DFT results

With DD-PBE0 on HSE06 geometries, we obtain for a vacancy–Sn defect pair (V_Ga–Sn_Ga) in wurtzite GaN (charge -1, spin 1/2, about C1 symmetry, nucleus: Ga with 4 N at 1.92 to 1.96 Å, 1.92 Å from the atom with the most spin, the higher in isotropic coupling's size of 2 such) a ⁶⁹Ga quadrupole coupling constant of 12.2 MHz and an integrated spin magnetization in the atom's Voronoi volume of -0.004 electrons.